{"compound": "HfW3Pd4Si4", "space_group": "Pm, monoclinic", "method": "optB86b-vdW", "remark": "doubtful: it includes the strain energy of another functional's geometry", "E_mix (ref. WPdSi and HfPdSi, both Pnma) [meV per atom]": -10.18}